formula; space group; theory; abs. cross section per particle volume (small sphere in water, 400–700 nm) [μm²/μm³]; abs. cross section per particle volume (small sphere in water, 700–1350 nm) [μm²/μm³]
Hf4IrPd; P4/mcc; r2SCAN meta-GGA; 17; 4.3
La2Rh3CuSi4; P-4m2; r2SCAN meta-GGA; 24; 6.2
RhPd3Pt4; I4/mmm; r2SCAN meta-GGA; 11; 2.0
Ba2Pd6ZnBi; C2/m; r2SCAN meta-GGA; 20; 5.8
Ca3Ni2Zn2P4; P-3m1; r2SCAN meta-GGA; 12; 11
Y4RhZn2Al; R-3m; r2SCAN meta-GGA; 16; 7.3
Sr2Zn4Ga; P21/m; r2SCAN meta-GGA; 19; 4.9
SrYAl4; F-43m; r2SCAN meta-GGA; 14; 5.9